Computed values

The (010) surface of CoNiGeSi (Pmn2_1, no. 31) (10.5 Å film) was studied in DFT-PBEsol, where its surface energy equals 2.41 J/m².
The (11-20) surface of CaGeSi (R3m, no. 160) (5.9 Å film) was studied in MACE-MPA-0 (machine-learned potential), where its surface energy equals 0.85 J/m².
Within DFT-PBE, the (111) surface of CaF2-type cobalt disilicide (18.6 Å film) is found to have a surface energy of 1.45 J/m².
The (110) surface of altaite (lead(II) telluride) (11.6 Å film) was studied in WC (remark: doubtful: it includes the strain energy of another functional's geometry), where its surface energy equals 0.44 J/m².
The (001) surface of ullmannite (nickel antimony sulfide) (8.8 Å film) was studied in DFT-PBE (remark: doubtful: it includes the strain energy of another functional's geometry), where its surface energy equals 0.49 J/m².
Within PET-OMAD-S (machine-learned potential), the (001) surface of SnTe2 (Pa-3) (7.5 Å film) is found to have a surface energy of 0.08 J/m².
Within DFT-PBE, the (110) surface of indium (Im-3m, no. 229) (10.8 Å film) is found to have a surface energy of 0.32 J/m². In experiments on In (I4/mmm), the mean surface energy is 0.63 J/m² (generally measured just below the melting point).
The (110) surface of tetragonal AGS (8.0 Å film) was studied in DFT-PBEsol, where its surface energy equals 0.44 J/m².